DFT (r2SCAN) gives Ni$_{2}$SrPH in Cmcm a minimum Ni–H interatomic distance of 1.99 Å, a minimum Ni–P interatomic distance of 2.27 Å and a minimum Sr–H interatomic distance of 2.55 Å.
DFT (r2SCAN) predicts that Co$_{3}$TaTi$_{2}$ in Imma has a minimum Ti–Co interatomic distance of 2.58 Å and a minimum Ta–Co interatomic distance of 2.63 Å.
DFT (r2SCAN) predicts that Zn$_{2}$MgLa$_{6}$ in Immm has a nearest-neighbour spacing d(Zn–Zn) of 2.54 Å, a minimum La–Zn interatomic distance of 3.08 Å and a minimum La–Mg interatomic distance of 3.41 Å.
DFT (r2SCAN) gives ordered In$_{0.75}$Ga$_{0.25}$ in Imm2 a minimum In–Ga interatomic distance of 2.98 Å.
r²SCAN+rVV10 predicts that Sr3PbTe4 in Pmmm has a minimum Pb–Te interatomic distance of 3.29 Å and a minimum Sr–Te interatomic distance of 3.31 Å.
r²SCAN+rVV10 gives YSnSe in I4/mmm a nearest-neighbour spacing d(Sn–Sn) of 2.86 Å and a minimum Y–Se interatomic distance of 2.94 Å.
r²SCAN+rVV10 gives GaNaK$_{2}$Br$_{4}$ in P2/m a minimum Na–Br interatomic distance of 3.03 Å, a minimum Ga–Br interatomic distance of 3.12 Å and a minimum K–Br interatomic distance of 3.20 Å.
DFT (r2SCAN) gives TcBi$_{2}$CaO$_{6}$ in P2$_{1}$/c a minimum Tc–O interatomic distance of 2.03 Å, a minimum Bi–O interatomic distance of 2.18 Å and a minimum Ca–O interatomic distance of 2.33 Å.
DFT (r2SCAN) gives Cu$_{2}$Gd$_{2}$O$_{2}$TeSe in P4mm a minimum Gd–O interatomic distance of 2.28 Å, a minimum Cu–Se interatomic distance of 2.49 Å and a minimum Cu–Te interatomic distance of 2.66 Å.
r²SCAN+rVV10 gives MgAcGeI in R$\bar{3}$m a minimum Mg–Ge interatomic distance of 2.76 Å, a minimum Ac–Ge interatomic distance of 3.13 Å and a minimum Ac–I interatomic distance of 3.42 Å.
DFT (r2SCAN) predicts that PdCoYSi$_{2}$ in I$\bar{4}$m2 has a minimum Co–Si interatomic distance of 2.38 Å, a minimum Pd–Si interatomic distance of 2.38 Å and a minimum Y–Si interatomic distance of 3.09 Å.
DFT (r2SCAN) gives Ga$_{3}$Ni$_{2}$Ba$_{2}$ in C2/m a minimum Ni–Ga interatomic distance of 2.43 Å and a minimum Ba–Ni interatomic distance of 3.14 Å.
DFT (r2SCAN) predicts that Ag$_{7}$As in Fm$\bar{3}$m has a nearest-neighbour spacing d(Ag–Ag) of 2.91 Å and a minimum Ag–As interatomic distance of 2.91 Å.
DFT (r2SCAN) predicts that K3VO2(SO4)2 in P21 has a minimum S–O interatomic distance of 1.45 Å, a minimum V–O interatomic distance of 1.62 Å and a minimum K–O interatomic distance of 2.69 Å.
DFT (r2SCAN) predicts that Ni$_{2}$CoY$_{3}$ in P4/mmm has a minimum Y–Ni interatomic distance of 2.90 Å and a minimum Y–Co interatomic distance of 2.92 Å.
r²SCAN+rVV10 predicts that KTaBr3Cl3 in R3m has a minimum Ta–Cl interatomic distance of 2.35 Å, a minimum Ta–Br interatomic distance of 2.52 Å and a minimum K–Br interatomic distance of 3.56 Å.
r²SCAN+rVV10 predicts that UCaLiS$_{4}$ in Imma has a minimum Li–S interatomic distance of 2.47 Å, a minimum U–S interatomic distance of 2.55 Å and a minimum Ca–S interatomic distance of 2.79 Å.
r²SCAN+U+rVV10 predicts that VPbTl$_{2}$Cl$_{6}$ in P$\bar{1}$ has a minimum V–Cl interatomic distance of 2.48 Å, a minimum Pb–Cl interatomic distance of 2.84 Å and a minimum Tl–Cl interatomic distance of 3.20 Å.
DFT (r2SCAN) predicts that CrCo5 in Amm2 has a nearest-neighbour spacing d(Co–Co) of 2.45 Å and a minimum Cr–Co interatomic distance of 2.47 Å.
DFT (r2SCAN) gives Ni$_{5}$GdSi$_{3}$ in Pnma a minimum Ni–Si interatomic distance of 2.24 Å and a minimum Gd–Si interatomic distance of 2.92 Å.
r²SCAN+rVV10 gives C4H7NO6 in P21/c a minimum H–O interatomic distance of 1.02 Å, a minimum H–N interatomic distance of 1.03 Å, a minimum C–H interatomic distance of 1.09 Å and a minimum C–O interatomic distance of 1.22 Å.
DFT (r2SCAN) gives Ga$_{2}$Cu$_{5}$Mg in P4/mmm a nearest-neighbour spacing d(Cu–Cu) of 2.51 Å, a minimum Cu–Ga interatomic distance of 2.51 Å and a minimum Mg–Cu interatomic distance of 2.62 Å.
r²SCAN+rVV10 gives KLiSrBr4 in P21/m a minimum Li–Br interatomic distance of 2.42 Å, a minimum Sr–Br interatomic distance of 3.05 Å and a minimum K–Br interatomic distance of 3.20 Å.
DFT (r2SCAN) gives Ti3Ni12Sn in P4/mmm a minimum Ti–Ni interatomic distance of 2.50 Å, a nearest-neighbour spacing d(Ni–Ni) of 2.51 Å and a minimum Ni–Sn interatomic distance of 2.55 Å.
r²SCAN+rVV10 gives Cs6RaBr8 in R-3 a minimum Ra–Br interatomic distance of 3.27 Å and a minimum Cs–Br interatomic distance of 3.59 Å.
DFT (r2SCAN) gives MgNaBr$_{2}$Cl in Cmcm a minimum Mg–Cl interatomic distance of 2.55 Å, a minimum Mg–Br interatomic distance of 2.68 Å and a minimum Na–Cl interatomic distance of 2.81 Å.
DFT (r2SCAN) gives In$_{2}$Li$_{3}$ in R$\bar{3}$m a nearest-neighbour spacing d(Li–Li) of 2.82 Å and a minimum Li–In interatomic distance of 2.85 Å.
r²SCAN+rVV10 gives SnPb$_{3}$Br$_{6}$Cl$_{2}$ in C2/m a minimum Pb–Cl interatomic distance of 2.90 Å and a minimum Sn–Br interatomic distance of 2.97 Å.
DFT (r2SCAN) gives Ga$_{5}$Mg$_{3}$ in Cmcm a nearest-neighbour spacing d(Ga–Ga) of 2.53 Å and a minimum Mg–Ga interatomic distance of 2.71 Å.
r²SCAN+rVV10 gives Rb$_{3}$AsCl$_{7}$ in P4/mbm a minimum As–Cl interatomic distance of 2.36 Å and a minimum Rb–Cl interatomic distance of 3.28 Å.
DFT (r2SCAN) gives Fe$_{8}$Ge in I4/mmm a nearest-neighbour spacing d(Fe–Fe) of 2.45 Å and a minimum Fe–Ge interatomic distance of 2.46 Å.
r²SCAN+rVV10 predicts that ordered ZrSe$_{0.5}$S$_{1.5}$ in Pmn2$_{1}$ has a minimum Zr–S interatomic distance of 2.55 Å and a minimum Zr–Se interatomic distance of 2.69 Å.